First-principles data

(10-10)-oriented ScCuIn surface in P-62m, 19.0 Å film; DFT (LDA) (remark: doubtful: it includes the strain energy of another functional's geometry); surface energy: 1.85 J m⁻²
ScWO4 in Cmmm; TM (remark: doubtful: it includes the strain energy of another functional's geometry); formation enthalpy: -2.63 eV atom⁻¹
V4CrCo in P4/mmm; DFT-HSE06; average DOS within approximately ±0.4 eV of the Fermi level: 0.635 states/eV per atom
Ca6Cu6As3PSb2 in P-6; DFT-r2SCAN; calculated density: 5.278 g/cc; mean NN distance: 2.730 Å; unit-cell edge length a: 6.906 Å; lattice parameter c: 8.540 Å; mean As–neighbor distance (9 nearest neighbors): 2.857 Å; mean P–neighbor distance (9 nearest neighbors): 2.794 Å